pseudobrookite-type magnesium dititanate was studied in HSE06, on the structure from r2SCAN+rVV10, where its optical dielectric constant ε∞ calculated with HSE06 equals 4.30.
Within HSE06, on the structure from r2SCAN, CaAuO2 [C2/m] is found to have an optical dielectric constant ε∞ calculated with HSE06 of 5.95.